Computed values

formula & symmetry & theory & remark & highest Γ-point phonon frequency [cm-1] \\
\hline
CsRbTlBi & Imm2 & PBEsol & without LO-TO splitting & 93 \\
Ta$_{2}$Ir$_{2}$AlSb & I-42d & PET-MAD-S 1.6 (machine-learned potential) & without LO-TO splitting & 329 \\
Y$_{2}$ScRh$_{3}$ & P4/mmm & PBEsol & without LO-TO splitting & 273 \\
Sc2ZrAl5 & I4/mmm & PBEsol & without LO-TO splitting & 309 \\
SrCa$_{5}$Mg$_{4}$ & P4/mmm & PBEsol & without LO-TO splitting & 202 \\
V$_{4}$AuSiC$_{2}$ & P-6m2 & SevenNet-l3i5 (machine-learned potential) & without LO-TO splitting & 594 \\
FeCo$_{8}$ & I4/mmm & PBEsol & without LO-TO splitting & 274 \\
VNi$_{2}$Ga & I4/mmm & PET-OMat-S (machine-learned potential) & doubtful: it relaxed to a cell whose proportions differ from the given one's by over 8%; without LO-TO splitting & 218 \\